{"compound": "amorphous GeS2", "system": "one CH4 molecule", "method": "r2SCAN on r2SCAN+rVV10 geometries", "remark": "not checked against measurements; a learned potential made the glass", "solution energy at the most stable site (relative to the free gas, negative if bound, median of 5 cells) [eV]": -0.04}
{"compound": "glassy Hf2Si2O5N2", "system": "one triplet O2 molecule", "method": "PBE0-D3(BJ) on r2SCAN+rVV10 geometries", "remark": "not checked against measurements; a learned potential made the glass; the search can miss sites where the gas takes an electron or reacts; in some cells the gas is partly an ion, which semilocal DFT favours, or some of the gas's spin passes to the glass", "solution energy at the most stable site (relative to the free gas, negative if bound, median of 5 cells) [eV]": 0.20}